cubic NiSi₂(110) on rhombohedral LaAlO₃(101̄4)
functional: r2SCAN+rVV10
remark: this method failed a lab check: work of separation
interface separation energy: 1.57 J/m2